With r2SCAN, we obtain for tetragonal ScNi9Zn2 (P4/mmm) a nearest-neighbour Ni–Ni distance of 2.47 angstrom, a shortest Ni–Zn distance of 2.48 angstrom and a shortest Sc–Ni distance of 2.55 angstrom.